First-principles data

- BSi2As (No. 122), biaxially strained by +0.75% in the (001) plane: hybrid DFT (HSE06) strain perpendicular to the (001) plane -0.479 %
- SnSi7 (No. 115), biaxially strained by -1.2% in the (001) plane: DFT (r2SCAN) strain perpendicular to the (001) plane 0.901 %